First-principles data

Formula, Symmetry, Case, Method, Remark, Result
the gas-phase reaction Mg(OEt)2 + H2O → Mg(OH)(OEt) + EtOH, -, -, CCSD(T)//PBE0-D3(BJ), not checked against measurements, enthalpy of reaction at 298 K 3.1 kJ/mol
[1-10](116) symmetric tilt grain boundary in C11b-type MoSi2, -, -, r²SCAN, not checked against measurements, separation energy 3.97 J/m²
alpha-quartz SiO2, P3221, "Ag on Si's site, in its lowest form at each charge", DD-r2SCAN, depends on the cell's size; not checked against measurements, "pressure dependence of the (0/-1) level above EV, d(ET − EV)/dP 131 meV/GPa; pressure coefficient of the depth of the (0/-1) charge transition level below the conduction band edge -2 meV/GPa"
orthorhombic Pca2_1 ZrO2 with Y and Ti on 6.25% and 3.12% of the cation sites and compensating V_O on 1.56% of the O sites, -, "cell relaxed to zero stress, single Zr29Y2TiO63 SQS, all units switched together via the tetragonal structure", LDA, not checked against measurements, "polarisation switching barrier 16.7 meV per formula unit; energy of the switched state relative to the initial state, with the dopant sites unchanged -0.2 meV per formula unit; spontaneous polarization Ps (half the switched charge along c) 50.3 μC/cm2"
InGaZnO4 in the amorphous phase, -, "O atom (bonded to 2 In and 2 Zn; 2.99 Å from the defect) at an O vacancy holding one H (charge -1; as H on metal; the missing O was bonded to 2 Ga and 1 Zn; nearest metals In at 2.0 Å, In at 2.1 Å, In at 2.4 Å, Ga at 2.8 Å and Ga at 3.5 Å)", HSE06 on r2SCAN geometries, "such values missed their lab check; a learned potential made the glass; it may ionize in a larger cell; metals trap two of the electrons, and in HSE06 such forms are almost never as stable as charge +1", ¹⁷O quadrupole coupling C_Q (eQV_zz/h) -3.81 MHz
amorphous Al2O3 with 7.2 OH/nm², -, "reaction O-H* + SiH3Me → O-SiH2Me* + H2 (SiH3Me = methylsilane), 1.11 nm² periodic slab model", ωB97M-V//r2SCAN+rVV10, r2SCAN+rVV10 missed its lab check on barriers; a higher saddle may lie on the way; one patch of a glass that a learned potential made; other bonds change too; the slab has a lower form, transition-state energy relative to the separated reactants 0.39 eV
amorphous Si3N4 with 4.3 NH2 and 4.3 NH per nm², -, "acetylacetone (enol) adsorbed, 1.16 nm² cell, gas at 10 Pa", transition-state theory on r2SCAN+rVV10, not checked against measurements; one patch of a glass that a learned potential made; the slab has a lower form, "base-10 logarithm of the equilibrium fractional coverage of the intact adsorbate at 250 °C, without reactions -7.2"
"initially bare TiN(100), then modified (N replaced by O: 2.8 per nm²)", -, "recoil ejection of O from the surface, kick along the outward normal to the O atom, which has 5 O-Ti bonds to the surface and lies 0.14 Å below the highest atom, 0.71 nm² cell at 0 K", PBEsol on r2SCAN geometries, not checked against measurements, frozen-geometry removal energy E_rem of neutral O 8.43 eV
a single Mo adatom on W(110) with Cr in a quarter of its top layer, -, -, transition-state theory on r2SCAN+rVV10 with PBEsol's prefactor, not checked against measurements; the slab's magnetism may be an artefact; the added element's arrangement is assumed, k_hop per path along the easiest direction (T = 25 °C) 2.4e-08 s⁻¹; k_hop per path along the easiest direction (T = 100 °C) 0.00024 s⁻¹; k_hop per path along the easiest direction (T = 250 °C) 8.9 s⁻¹; k_hop per path along the easiest direction (T = 400 °C) 3000 s⁻¹
clean copper (111) surface, -, "reaction [C2H5O]* + Hf(NEtMe)4 → NEtMe* + [C2H5O]Hf(NEtMe)3 (Hf(NEtMe)4 = tetrakis(ethylmethylamido)hafnium) at a full inhibitor layer of ethanol (bound by EtOH → C2H5O* + ½ H2; 4.7 per nm²), surface cell area 1.48 nm², p = 10 Pa", transition-state theory on optB88-vdW//r2SCAN+rVV10, "not checked against measurements; from a constrained structure, not a true saddle; with estimated vibrations", kB T² d ln k/dT for the reaction from the adsorbed state at 250 °C 0.80 eV; decadic logarithm of the rate coefficient in s⁻¹ for reaction out of the adsorbed state at 250 °C 4.7; log10 of the reactive sticking coefficient at 250 °C -8.4
bare Si(100) slab with p(2×2) dimer buckling, -, "Cl atom (bonded to Si, and to Si of the surface) of intact adsorbed Si2Cl6, adsorbate coverage of 0.85 per nm²", r2SCAN+rVV10, "at best metastable, as a reacted form is lower", chlorine–silicon bond length 2.34 Å; distance from adsorbate Cl to the bonded surface Si atom 2.24 Å; z − z(top heavy atom of the adsorbate-free surface) 1.7 Å
adsorbate-free monoclinic HfO2(-111) surface, -, "ordered monolayer of the thiol C11H25NS (R-SH → RS* + H*, R = 11-aminoundecyl, H* on a surface anion)", BEEF-vdW on rev-vdW-DF2 geometries, "not checked against measurements; a small difference, which magnifies errors; at one density or more, protons moved, so the layer isn't quite the equation's product", differential reaction energy per molecule from 2.29 to 4.58 molecules/nm² (negative = favorable) -0.8 eV
clean (110) surface of RuAl, -, "surface Ru atom (bonded to 6 Al and 4 Ru, and to 2 C of the adsorbate; 0.2 Å above the adsorbate-free surface's top heavy atom; one of 2 alike) beside intact adsorbed aniline, adsorbate coverage of 1.00 per nm²", r2SCAN on r2SCAN+rVV10 geometries, -, atoms-in-molecules (AIM) charge on Ru in the ground state -1.41 e; Bader charge of Ru with the core hole (hole charge included) -1.33 e
zincite (ZnO), -, "iron incorporated on the zinc sublattice, defects with charge +1 and 5 unpaired electrons, no phonon scattering by free carriers, mean over crystal directions", PBEsol (partly with r2SCAN force constants) + T-matrix and Boltzmann transport, the same calculation in r2SCAN missed its lab check on dopants that give free carriers; the defect's scattering is probably a little low; leaves out scattering by the defect's spin or reorientation, defect concentration for a 10% reduction in lattice thermal conductivity at 300 K 1.5e+20 per cm³
sinoite (Si2N2O), -, "silicon–oxygen divacancy, charge -3, spin 1/2, about C1 symmetry, nucleus: O with 2 Si at 1.63 Å, 3.83 Å from the atom with the most spin", PBEsol on HSE06 geometries, -, isotropic part of the ¹⁷O hyperfine tensor -6.12 MHz; anisotropic ¹⁷O hyperfine coupling constant b (A∥ = a + 2b) -0.47 MHz; ¹⁷O CQ -5.12 MHz; Voronoi spin population of the atom 0.004 electrons
an O vacancy in amorphous Ga-Zn oxide (Ga:Zn = 1:5), -, "28 sampled sites that can trap electrons, Fermi level at the conduction band minimum", HSE06, a learned potential made the glass; not checked against measurements, proportion of sites with a stable charge of 0 89 %; proportion of sites with a stable charge of +2 11 %